crystal; space group; method; result
Ga2 Pd1 Pt2; No. 166; r2SCAN; "average QTAIM atomic volume of Pd 15.3 Å³; average QTAIM atomic volume of Pt 18.8 Å³; average QTAIM atomic volume of Ga 10.8 Å³"
La8Co3Ag2; P2/m; r2SCAN; "average QTAIM atomic volume of La 29.0 Å³; average QTAIM atomic volume of Co 26.7 Å³; average QTAIM atomic volume of Ag 38.5 Å³"
NaReH2Cl8; P-1; r2SCAN+rVV10; "average QTAIM atomic volume of Na 9.3 Å³; average QTAIM atomic volume of Re 12.4 Å³; average QTAIM atomic volume of H 3.9 Å³; average QTAIM atomic volume of Cl 30.1 Å³"
C3H9Cl3N2Si; No. 14; r2SCAN+rVV10; "average QTAIM atomic volume of N 11.2 Å³; average QTAIM atomic volume of H 6.7 Å³; average QTAIM atomic volume of Si 4.0 Å³; average QTAIM atomic volume of C 9.2 Å³; average QTAIM atomic volume of Cl 32.4 Å³"
PbMn2I8; C2/m; r2SCAN+U+rVV10; "average QTAIM atomic volume of Pb 26.6 Å³; average QTAIM atomic volume of Mn 16.9 Å³; average QTAIM atomic volume of I 51.3 Å³"
Pt2RhIn; P4/mmm; r2SCAN; "average QTAIM atomic volume of Pt 17.5 Å³; average QTAIM atomic volume of Rh 15.3 Å³; average QTAIM atomic volume of In 12.9 Å³"
Zr5C4N; R-3m; r2SCAN; "average QTAIM atomic volume of Zr 11.5 Å³; average QTAIM atomic volume of C 14.5 Å³; average QTAIM atomic volume of N 13.6 Å³"
Ba1 Sc2 Se4; No. 62; r2SCAN+rVV10; "average QTAIM atomic volume of Ba 25.6 Å³; average QTAIM atomic volume of Sc 10.9 Å³; average QTAIM atomic volume of Se 33.0 Å³"
Al3 B4 O12 Pb1; No. 155; r2SCAN; "average QTAIM atomic volume of Pb 16.3 Å³; average QTAIM atomic volume of Al 3.2 Å³; average QTAIM atomic volume of B 1.4 Å³; average QTAIM atomic volume of O 12.6 Å³"
Na6PbI8; Fm-3m; r2SCAN+rVV10; "average QTAIM atomic volume of Na 10.2 Å³; average QTAIM atomic volume of Pb 26.5 Å³; average QTAIM atomic volume of I 54.3 Å³"
Ba2InAl4Ge3; P-4m2; r2SCAN; "average QTAIM atomic volume of Ba 26.7 Å³; average QTAIM atomic volume of In 29.6 Å³; average QTAIM atomic volume of Al 15.1 Å³; average QTAIM atomic volume of Ge 32.2 Å³"
Ni1 Rh1 V2; No. 139; r2SCAN; "average QTAIM atomic volume of V 10.0 Å³; average QTAIM atomic volume of Ni 12.8 Å³; average QTAIM atomic volume of Rh 17.2 Å³"
La12 Pt5 Ru2; No. 12; r2SCAN; "average QTAIM atomic volume of La 27.8 Å³; average QTAIM atomic volume of Ru 28.4 Å³; average QTAIM atomic volume of Pt 39.1 Å³"
Al1 Ca1 Pd3; No. 8; r2SCAN; "average QTAIM atomic volume of Ca 13.1 Å³; average QTAIM atomic volume of Pd 23.0 Å³; average QTAIM atomic volume of Al 7.9 Å³"
Cs3RbOCl2; Immm; r2SCAN+rVV10; "average QTAIM atomic volume of Cs 39.1 Å³; average QTAIM atomic volume of Rb 27.4 Å³; average QTAIM atomic volume of O 17.8 Å³; average QTAIM atomic volume of Cl 41.7 Å³"
Pd9In2Bi; P4/mmm; r2SCAN; "average QTAIM atomic volume of Pd 16.5 Å³; average QTAIM atomic volume of In 14.7 Å³; average QTAIM atomic volume of Bi 18.3 Å³"